## amorphous Ti0.50Si0.50 contact on Si (sample 6) with As at void site 3 of the film, next to 2 Ti and 6 Si atoms
r2SCAN results
volume added by the dopant: 16.7 Å³
energy left once the dopant is taken out: 0.00078 eV
volume change left once the dopant is taken out, in size: 0.065 Å³

## Ga substituting for Si in atomic plane 2 of the interface between amorphous Ti0.33(Si,Ge)0.67 and Si0.5Ge0.5 (site 1, coordinated by 2 Ge and 2 Si, sample 2)
r2SCAN results
volume added by the dopant: 0.338 Å³
energy left once the dopant is taken out: 0.0013 eV
volume change left once the dopant is taken out, in size: 0.15 Å³